SCAN predicts that Rb2Tl4TaNbSe8 (space group P-42m) (remark: doubtful: it includes the strain energy of another functional's geometry) has an energy of mixing from RbTl2NbSe4 and RbTl2TaSe4 in the I-42m structure of 0.034 meV/atom.